Calculated properties

[HSE06] ordered AlSb0.75As0.25 in P-43m, no. 215, Li-on-Al substitution, alloy with ordered site occupancies (remark: not converged with the cell's size; spin-orbit coupling matters here, and is left out): (0/-1) level relative to the valence band maximum = 0.08 eV, (0/-1) level's depth below the conduction band minimum = 1.35 eV
[DD-RSH-CAM] In3AlAs4 in P-43m, Pt on Al's site, an ordered alloy (remark: spin-orbit coupling matters here, and is left out; less sure for a partly filled d or f shell; a charge may not be stable; a lower state may be missing): (+2/+1) level relative to the valence band maximum = 0.04 eV, (+2/+1) level's depth below the conduction band minimum = 1.12 eV